r2SCAN predicts that monoclinic Sr21Gd2O24 (space group #10) (elements: metals) has an energy cost of the most favourable interchange of two atoms of different species of 0.13 eV.
HSE06 gives hexagonal ordered In0.75Ga0.25N (space group #186) a calculated smallest direct gap of 1.10 eV and a calculated E_g^SOC of 1.09 eV.
r2SCAN predicts that the (105) surface of Ba3Cu2Se2F4 (space group I4/mmm) has an E_surf of 0.4 J m⁻².
r2SCAN gives Ca3LaH9 (space group Cm) an E_form of -0.6 eV per atom.
r2SCAN predicts that monoclinic Lu7GeNb7WO32 (space group #3) has a r2SCAN electronic dielectric constant of 5.01.
r2SCAN gives monoclinic Na5WSbSe2S6 (space group #3) a total magnetic moment per atom of 0.0 μB per atom.
r2SCAN predicts that NbCuAg (space group Cmme) has a total magnetic moment per atom of 0.0 μB per atom.
r2SCAN+rVV10 predicts that orthorhombic Pb5Bi4Te5 (space group #44) (treated as non-magnetic) has an average volume per atom of 35 Å3/atom.
r2SCAN gives rhombohedral PdZr2AsTe2 (space group #160) an E_form of -0.9 eV per atom.
r2SCAN gives nepheline (NaAlSiO4) an E_form of -3.0 eV per atom. In the lab, it shows a formation enthalpy of -2092.8 kJ/mol (nepheline, 298 K).
r2SCAN gives cubic IrPd12Pt12Cu7 (space group #221) a shear modulus of 68 GPa and a modulus of elasticity of 184 GPa.
HSE06 gives orthorhombic K2CuVSe4 (space group #70) a calculated band-gap energy of 1.9 eV.